reaction tmm* + O* → CH2C(CH)CH2* + OH* on Ru(0001), tmm: trimethylenemethane | RPBE//rev-vdW-DF2 (remark: not checked against measurements) | reaction energy relative to isolated adsorbed species, without coadsorbate interactions: 0.99 eV